DFT results

Within DFT-r2SCAN, ScPd6Cu5 (space group Cmmm) is found to have a single-crystal elastic constant C11 of 262 GPa, a single-crystal elastic constant C12 of 75.7 GPa, a single-crystal elastic constant C13 of 153 GPa, a single-crystal elastic constant C22 of 263 GPa, a single-crystal elastic constant C23 of 155 GPa and a single-crystal elastic constant C33 of 181 GPa. BiPtTeO6 (space group P-31c) was studied in DFT-r2SCAN, where its zz component of the O electric-field-gradient tensor in its principal axis system equals -13.4 ×10²¹ V/m², its EFG asymmetry (O) equals 0.32, its absolute value of eQV_zz/h at the oxygen nucleus equals 8.32 MHz and its highest pure quadrupole resonance frequency of oxygen equals 2.45 MHz.